Simulation summary

DFT-r2SCAN predicts that Mg$_2$Cu [Fddd, no. 70] (remark: −0.15 eV and −0.48 eV on other faces) has a r2SCAN adsorption energy of Cl relative to that of OH of -0.174 eV.